DFT results

Within r2SCAN-D4//ωB97X-D3(BJ), the gas-phase dissociative ionization e⁻ + Nb(vinyl)Cl4 → Nb(vinyl)Cl3⁺ (rearranged) + Cl + 2 e⁻ (remark: not checked against measurements) is found to have a thermodynamic threshold energy at 0 K of 10.46 eV. scandium-doped wurtzite GaN (41.7% of cation sites) with dopants only in alternate basal planes (σ = 0, Ga28Sc20N48 supercell, monodomain) was studied in r2SCAN meta-GGA (remark: the same calculation in r2SCAN+rVV10 missed its lab check), where its d33 equals 9.6 pm/V, its d31 equals -3.8 pm/V, its d15 equals -4.6 pm/V and its d33,f of a substrate-clamped film along the c axis equals 5.79 pm/V. A Ga atom (with a share of the trapped electrons; neighbours O at 1.87, 1.87 and 1.93 Å; nearest metal In at 2.59 Å; 1.82 Å from the defect) at an O vacancy (charge 0; the missing O was bonded to 3 In and 1 Ga; nearest metals In at 1.5 Å, Ga at 1.8 Å, In at 2.6 Å, In at 2.7 Å and Ga at 3.2 Å) in InGaZnO4 (amorphous, low density, 5.53 g/cm³) was studied in LAK on r2SCAN geometries (remark: such values missed their lab check; a learned potential made the glass; includes a lasting rearrangement of the glass), where its ⁷¹Ga QCC (C_Q) equals -23.4 MHz and its quadrupolar asymmetry parameter ηQ equals 0.57. Within rev-vdW-DF2, cyclo[C(CH2CH3)(SiI3)CHCHCHCH]* → cyclo[C(CH2CH3)(SiI2)CHCHCHCH]* + I* on Ni-terminated δ-Ni2Si(100) (axes b < a < c) (remark: not checked against measurements) is found to have a ΔE_rxn (species adsorbed separately) of -2.64 eV.